r2SCAN on r2SCAN+rVV10 geometries predicts that a surface Co atom (bonded to 9 Co, and to Cl of the adsorbate; level with the adsorbate-free surface's top heavy atom; one of 3 alike) beside the adsorbed product of the step HfCl4 → HfCl3* + Cl* on bare Co(0001) (coverage 1.19 per nm²) (remark: the product may have lower forms) has a Bader charge on Co in the ground state of 0.13 e, a Bader charge on core-ionised Co, counting the hole's positive charge of 0.00 e, a Co local magnetic moment (spin part, ground state) of 1.84 Bohr magnetons and a m_spin at the Co site (core hole present) of 0.51 Bohr magnetons.